DFT results

Compound  Symmetry  System  Theory  Remark  Result
LiF  -  (001) film, about 10 Å thick  DFT-LDA  -  E_vac − E_CBM 0.92 eV
B2 RuTi (1 1 0)  Pm-3m, No. 221  t_film = 8.6 Å  DFT (PBE)  doubtful: it includes the strain energy of another functional's geometry  γ_surf 2.56 J m⁻²